{"formula": "SrCa₂Au₃", "sg": "#123", "case": "(110) surface, 12.9-Å-thick slab", "xc": "DFT-HSE06", "work function [eV]": 2.74}
{"formula": "CsVS2O8", "sg": "P-3", "case": "neutral Li interstitial, 36-atom cell", "xc": "DFT-PBEsol", "net spin moment of the cell [μB]": 7, "largest spin moment on one atom [μB]": 1.844}
{"formula": "Ba₂PN₃", "sg": "#63", "case": "(110) surface, 10.9-Å-thick slab", "xc": "DFT-HSE06", "computed band gap [eV]": 1.53}
{"formula": "HfTiZn₂", "sg": "#225", "case": "neutral vacancy on the Hf sublattice (VHf), 32-atom supercell, referenced to the pure elements", "xc": "MACE-MPA-0 (machine-learned potential)", "defect formation energy [eV]": 1.36}
{"formula": "CdHgSSe", "sg": "#8", "case": "neutral vacancy on the Se sublattice (VSe) (next to 3 Cd and 1 Hg), 32-atom supercell, referenced to the pure elements", "xc": "DFT (LDA)", "remark": "doubtful: it includes the strain energy of another functional's geometry", "defect formation energy [eV]": 2.48}
{"formula": "Y₃ScAg₂", "sg": "#123", "xc": "DFT-r2SCAN", "lattice constant a [Å]": 3.601, "lattice constant c [Å]": 11.84, "density [g/cm³]": 5.704, "mean distance to the nearest neighbour [Å]": 3.175, "shortest distance between two atoms [Å]": 3.124}
{"formula": "Hf3RuCu2", "sg": "P4/mmm", "case": "(101) surface, 9.1 Å film", "xc": "DFT-PBEsol", "density of states within about 0.2 eV of the Fermi level [states/eV per atom]": 1.010}
{"formula": "SnGe₁₁", "sg": "#146", "case": "neutral vacancy on the Ge sublattice (VGe) (site 4 of 7), supercell of 48 atoms", "xc": "DFT-PBEsol", "density of states within about 0.4 eV of the Fermi level [states/eV per atom]": 0.177}
{"formula": "Rb₈Pt₂As₃P", "sg": "#8", "xc": "MACE-MPA-0 (machine-learned potential)", "shear modulus (Hill average) [GPa]": 4.38, "Young's modulus (Hill average) [GPa]": 11.88, "highest zone-centre vibration of the computed cell [cm⁻¹]": 345.2, "energy of mixing from Rb4PtAs2 and Rb4PtP2 in the R-3m structure [meV/atom]": 0.183, "Poisson's ratio (Hill average)": 0.356, "longitudinal speed of sound in a polycrystal [km/s]": 2.251}
{"formula": "In7GaP5As3", "sg": "P3m1", "case": "neutral P vacancy (site 2 of 5), 48-atom cell", "xc": "DFT-r2SCAN", "remark": "doubtful", "net spin moment of the cell [μB]": 0.984}
{"formula": "Hf₂Pt₂InBi", "sg": "#122", "xc": "DFT-r2SCAN", "lattice constant a [Å]": 6.409, "lattice constant c [Å]": 12.85}
{"formula": "SrSiV₂O₈", "sg": "#147", "xc": "HISS", "computed smallest direct gap [eV]": 5.234, "hole mass (harmonic mean over directions) [m_e]": 1.653}